{"compound": "non-crystalline Y2Si2O7", "system": "reaction Y-O + NH3 → Y-NH2 + H-O of one molecule with one Y-O bond, at one 2.26 Å bond picked for a low transition state and for a low product, with the attacked Y bonded to 8 O, and the leaving O to 1 Si and 2 Y at angles of 98° and 141° to the bond, with the molecule beside it, before it reacts", "method": "r2SCAN+rVV10", "remark": "a learned potential made the glass; other bonds change too", "distance from the attacked Y to the leaving O [Å]": 2.36, "distance from the attacked Y to the molecule's N [Å]": 2.41, "distance from the molecule's N to the transferred H [Å]": 1.03, "distance from the leaving O to the transferred H [Å]": 2.34}
{"compound": "amorphous InGaZnO4 with 6.9 OH per nm²", "system": "C atom (in C6H16HfN2; bonded to 3 H and N; one of 2 alike) of the adsorbed product of the step O-H* + O-Hf(NEtMe)3* → (O)2Hf(NEtMe)2* + HNEtMe (earlier: Hf(NEtMe)4 binds at O-H and loses NEtMe as HNEtMe), coverage 0.86 per nm²", "method": "PBEsol ΔSCF on r2SCAN+rVV10 geometries", "remark": "its lab check passed, but had no case like this; one small patch, and a learned potential made the glass; the surface is metastable, as it has a lower form; the product may have lower forms", "core-level C 1s binding energy (from the vacuum level of the adsorbate-free surface, calibrated to one measured line) [eV]": 290.73}
{"compound": "non-crystalline Hf2Si2O5N2", "system": "reaction Hf-N + HCl → Hf-Cl + H-N of one molecule with one Hf-N bond, for the bond with the lowest-energy transition state found", "method": "r2SCAN+rVV10", "remark": "barely checked against measurements; a learned potential made the glass; probably about 0.2 eV too low, to judge by coupled cluster on molecules; the search is unsure in glasses with a metal; the molecule may have easier ways to react; the attacked bond doesn't fully break", "activation barrier (from the molecule's lowest state beside the bond) [eV]": 0.43}
{"compound": "(111) surface of germanium with every outermost atom terminated by a single hydrogen atom", "system": "etch step (*Ge)GeH3 + HF(g) + H2O(g) → *GeH + GeH3F(g) + H2O(g) (HF breaking the last Ge-Ge back bond, with H2O as the proton's relay), 1.25 nm² surface cell", "method": "HSE06-D3(BJ)//r2SCAN+rVV10 with a CCSD(T) cluster correction", "remark": "r2SCAN+rVV10 missed its lab check on barriers", "activation barrier (from the adsorbed state) [eV]": 1.90, "transition-state energy (relative to the separated reactants) [eV]": 1.29, "reverse barrier (from the adsorbed products) [eV]": 1.59}
{"compound": "gas-phase oxidative addition Rh(acac)(cod) + N2H4 → Rh(acac)(NH2)2(cod)", "system": "acac: acetylacetonate, cod: 1,5-cyclooctadiene", "method": "PBE0-D3(BJ)//ωB97X-D3(BJ)", "remark": "the same calculation in ωB97M-V missed its lab check on activation energies; spin-contaminated", "activation enthalpy at 298 K (from separated reactants, singlet path) [kJ/mol]": 198.9}
{"compound": "InF3(01-12)", "system": "reaction In(OiPr)2* + F* + iPrOH(g) → In(OiPr)3* + HF(g) at a top In atom (originally bonded to 6 F), 1.17 nm² cell", "method": "rev-vdW-DF2//r2SCAN+rVV10", "remark": "not checked against measurements; a state may be metastable", "reaction energy of the ligand's uptake [eV]": 0.54}
{"compound": "Rh in place of one Ru atom 0.3 Å below the Ru(10-11) surface", "method": "rev-vdW-DF2", "remark": "this method missed its lab check on pure metals", "substitution energy (Rh taken from solid Rh, Ru returned to solid Ru) [eV]": -0.38, "segregation energy (from the like site 4.4 Å deep, negative if this site is favored) [eV]": -0.35}
{"compound": "MoSi2 (molybdenum disilicide)", "space_group": "I4/mmm, No. 139", "system": "freestanding 2.94-nm-thick (110)-oriented thin film, 13-atomic-layer slab, ordered N adsorption on the top side at a coverage of 5.6 × 10¹⁴ atoms/cm², conduction along [1-10] at 300 K", "method": "RPBE on rescaled r2SCAN geometries", "remark": "not checked against measurements", "ballistic conductance per width (Fermi level shifted by -0.2 eV) [G₀/nm]": 5.70, "ballistic conductance per width (Fermi level shifted by -0.1 eV) [G₀/nm]": 4.64, "ballistic conductance per width (Fermi level shifted by +0.1 eV) [G₀/nm]": 7.83, "ballistic conductance per width (Fermi level shifted by +0.2 eV) [G₀/nm]": 7.95}
{"compound": "glassy SiO_x at x = 1.75 (Si40O70 structural model)", "system": "one N2 molecule", "method": "transition-state theory on rev-vdW-DF2 on r2SCAN+rVV10 geometries", "remark": "not checked against measurements; the glass is a bond-switching model; uncertain by an order of magnitude or more; a real film may be far more permeable", "log10 of the permeability in mol/(m s Pa) (dilute gas, 25 °C, median over 5 cells)": -34.1, "log10 of the permeability in mol/(m s Pa) (dilute gas, 200 °C, median over 5 cells)": -27.1, "log10 of the permeability in mol/(m s Pa) (dilute gas, 400 °C, median over 5 cells)": -23.5, "log10 of the permeability in mol/(m s Pa) (dilute gas, 900 °C, median over 5 cells)": -19.7}
{"compound": "near-interfacial O_i defect in an a-HfO2/a-In3GaZn2O8 stack", "system": "a-HfO2 side, 5.1 Å from interface 1, nearest neighbors 2 Hf and 1 O (q = 0), 3 Hf (q = -2)", "method": "r²SCAN", "remark": "one site in one model; a metastable level in HSE06; includes a wider rearrangement of the stack; the same calculation in HSE06 missed its lab check", "transition level above valence band of amorphous In3GaZn2O8 (0/-1) [eV]": 0.19, "transition level above valence band of amorphous In3GaZn2O8 (-1/-2) [eV]": 0.27}
{"compound": "reaction Al(N(CH3)2)* + H* → Al* + HN(CH3)2* on Al/Cu-terminated θ-CuAl2(101)", "method": "harmonic transition-state theory on rev-vdW-DF2", "remark": "this method missed its lab check on barriers; the saddle is only one stage's, and another may be higher; DFT didn't follow the whole path", "log10 of the forward rate constant in s⁻¹ (200 °C, per site at unit coverages)": 0.2, "log10 of the forward rate constant in s⁻¹ (300 °C, per site at unit coverages)": 2.7, "log10 of the forward rate constant in s⁻¹ (400 °C, per site at unit coverages)": 4.4, "log10 of the backward rate constant in s⁻¹ (300 °C, per site at unit coverages)": 4.9}
{"compound": "Si(100)-(2×1) with coadsorbed OH and H (one pair per dimer, all OH along one edge of the dimer row)", "system": "band of the symmetric Hf-Cl stretch of Cl bonded to Hf (mixed with the motion of the slab's own bonds; one mode per cell) at the reacting site after the step O-H* + O-HfCl3* → (O)2HfCl2* + HCl (earlier: HfCl4 binds at O-H and loses Cl as HCl), cell area 1.2 nm²", "method": "PBEsol", "remark": "not checked against measurements; the product may have lower forms; less sure, as it couples to atoms that were held; rough, from few k-points", "infrared intensity (per cell, summed over both in-plane directions) [km/mol]": 53}
{"compound": "gas-phase reaction MoO(OH)Cl3 + H2O → MoO(OH)2Cl2 + HCl", "method": "r2SCAN-D4//ωB97X-D3(BJ)", "remark": "the same calculation in ωB97M-V missed its lab check on activation energies; the saddle lies below the separated products", "activation enthalpy at 298 K (from separated reactants, singlet path) [kJ/mol]": -14.1}
{"compound": "IrSi", "space_group": "Pnma", "system": "I trapped at a vacancy of Si", "method": "r2SCAN+rVV10 on rescaled r2SCAN geometries", "remark": "not checked against measurements; the lowest interstitial has a host atom off its site, which may take a high barrier to reach; the small cell strains the interstitial, raising its energy", "log10 of the vacancies per host atom needed to trap half of the I (100 °C)": -72.9, "log10 of the vacancies per host atom needed to trap half of the I (400 °C)": -40.3, "log10 of the vacancies per host atom needed to trap half of the I (800 °C)": -25.1}
{"compound": "α-quartz SiO2", "space_group": "P3221", "system": "C on O's site next to F on O's site, net spin 0 μB at charge +3 and 1 μB at charge +2", "method": "HSE06", "remark": "one charge is never the lowest (negative U); the pair isn't bound at some charges; an unsure charge correction; such values missed their lab check", "relaxation energy (charge +3, from the geometry of charge +2) [eV]": 1.58, "Huang Rhys factor (charge +3, from the geometry of charge +2)": 26, "effective phonon energy (charge +3, along the +3/+2 configuration coordinate) [meV]": 53, "relaxation energy (charge +2, from the geometry of charge +3) [eV]": 1.60, "Huang Rhys factor (charge +2, from the geometry of charge +3)": 27, "effective phonon energy (charge +2, along the +3/+2 configuration coordinate) [meV]": 53}
{"compound": "non-crystalline Ga-Zn oxide of metal composition Ga:Zn = 1:1", "system": "O atom (bonded to 3 Ga; 3.69 Å from the defect) at interstitial H (charge -1; as H on metal; nearest metals Ga at 1.6 Å, Zn at 2.1 Å, Ga at 2.9 Å, Zn at 3.0 Å and Zn at 3.3 Å)", "method": "HSE06 on r2SCAN geometries", "remark": "such values missed their lab check; a learned potential made the glass; usually not the lowest form at this charge", "quadrupole coupling C_Q of ¹⁷O [MHz]": 4.54}